DFT results

Sn<sub>9</sub>SrY<sub>2</sub> (space group P4/mmm, #123); DFT-r2SCAN; ⟨q<sub>Bader</sub>⟩(Sr) 1.29 e; ⟨q<sub>Bader</sub>⟩(Y) 1.57 e; ⟨q<sub>Bader</sub>⟩(Sn) -0.49 e